| Compound | Space group | Case | Functional | Remark | Conduction band minimum below the vacuum level [eV] | observed |
|---|---|---|---|---|---|---|
| MgSiN$_{2}$(11$\bar{2}$0) surface | P3m1 | slab thickness = 7.8 Å | PBE | - | 3.12 | - |
| β-Sn$_{3}$N$_{4}$(0001) surface | - | slab thickness = 3.5 Å | r2SCAN | - | 4.73 | - |
| PbSe | - | sheet | r2SCAN | - | 2.95 | - |
| wurtzite GaP(11$\bar{2}$0) surface | P6$_{3}$mc | slab thickness = 5.7 Å | PBEsol | - | 4.65 | GaP (F-43m): electron affinity = 4 eV (300 K) |
| beta-Lu$_{2}$Si$_{2}$O$_{7}$(110) surface | - | slab thickness = 10.6 Å | PBE | - | 2.49 | - |
| CdZn$_{2}$O$_{3}$(010) surface | Imm2 | slab thickness = 10.2 Å | PBE | - | 5.28 | - |
| SnSSe | P3m1 | 2D sheet, 3 monolayers | PBE+D3(BJ) | doubtful | 5.20 | - |
| AlN | F-43m | (110) surface, 15.5 Å film | PBE+D3 | - | 2.80 | AlN (phase not stated): electron affinity = 1.9 eV (clean surface, approximate) |